monoclinic copper diphosphide (CuP₂) (P2₁/c) was studied in GLLB-SC, where its calculated excess of the least direct gap over the band gap in GLLB-SC equals 0.03 eV.

Within GLLB-SC, stannite copper cadmium germanium selenide (I4̄2m) is found to have a calculated excess of the least direct gap over the band gap in GLLB-SC of 0.00 eV.

Within GLLB-SC, monoclinic Bi₂AsS₂ (C2/m) is found to have a calculated excess of the least direct gap over the band gap in GLLB-SC of 0.03 eV.

tetragonal SrPbF₄ (P4/mmm) was studied in GLLB-SC, where its calculated excess of the least direct gap over the band gap in GLLB-SC equals 0.68 eV.

Hf3SiO8 (I-42m) was studied in GLLB-SC, where its calculated excess of the least direct gap over the band gap in GLLB-SC equals 0.19 eV.

orthorhombic RbTaMoSe₂S₂ (Pmm2) was studied in GLLB-SC, where its calculated excess of the least direct gap over the band gap in GLLB-SC equals 0.08 eV.

Within GLLB-SC, trigonal SrMg₂N₂ (P3̄m1) is found to have a calculated excess of the least direct gap over the band gap in GLLB-SC of 0.00 eV.

Within GLLB-SC, monoclinic LiSrGaN₂ (P2₁/c) is found to have a calculated excess of the least direct gap over the band gap in GLLB-SC of 0.00 eV.